Calculated properties

| crystal | case | method | remark | result |
|---|---|---|---|---|
| monoclinic HfO$_{2}$ | sulfur atom occupying an oxygen lattice site adjacent to an oxygen vacancy defect (SO–VO), charge +1, spin 1/2, on the O site with 3 Hf at a mean 2.08 Å and the O site with 3 Hf at a mean 2.08 Å, about C1 symmetry, nucleus: Hf with 7 O at 2.04 to 2.24 Å, 3.47 Å from the atom with the most spin | r2SCAN on HSE06 geometries | - | atomic spin population (Voronoi partitioning) 0.004 electrons |
| 3C-SiC | manganese atom occupying a silicon lattice site (MnSi), 3C polytype, charge +1, spin 1, about Td symmetry, nucleus: Si with 4 C at 1.88 to 1.91 Å, 3.1 Å from the atom with the most spin, mean of 12 alike | HSE06 | may be spin-contaminated | atomic spin population (Voronoi partitioning) 0.009 electrons; l = 0 projected spin population in the atom's PAW sphere 0.003 electrons; p-orbital spin population in the atom's PAW sphere 0.006 electrons; d-orbital spin population in the atom's PAW sphere -0.002 electrons |